Calculated properties

Formula	Space group	Method	Remark	Result
LaPt3P	P4/nmm, No. 129	r2SCAN	-	density 13.58 g/cm³; energy above competing phases -9 meV/atom; cohesive energy 6.02 eV/atom; states at Fermi level 0.37 per eV per atom
V6NiSb	Pm-3, No. 200	r2SCAN	-	shear modulus 89 GPa; Young's modulus 231 GPa
MnAlSb2O6	P1	r2SCAN	the magnetic order is undecided	largest atomic moment 3.26 μB; magnetisation 0.31 T; lead of parallel spins over the best other order 0.0 meV per magnetic atom
PaOs	Cmcm, No. 63	r2SCAN	-	energy above competing phases -181 meV/atom; states at Fermi level 0.67 per eV per atom
Pt2Sb	I4/mcm, No. 140	r2SCAN	-	bulk modulus 164 GPa
Pb2XeI2F2	I4/mmm, No. 139	r2SCAN+rVV10	-	formation energy -1.46 eV per atom
PaBeGe	P4/nmm, No. 129	r2SCAN	-	volume 17.7 Å³ per atom
FeNbF6	P-1, No. 2	DFT (HSE06)	-	band gap of the HSE06 run from which G0W0 starts 2.17 eV
SrCa3FeO5	P2/m, No. 10	r2SCAN+U	-	largest atomic moment 3.45 μB; magnetisation 0.00 T; lead of parallel spins over the best other order -15 meV per magnetic atom
Br	Cmcm	r2SCAN+D3	-	magnetic moment 0.00 μB per atom
PbU2O4Cl4	P2/m	r2SCAN+rVV10	-	largest atomic moment 0.87 μB; magnetisation 0.00 T; lead of parallel spins over the best other order -13 meV per magnetic atom
Cu3Cr3S4I4	R3m	r2SCAN	-	volume 22.4 Å³ per atom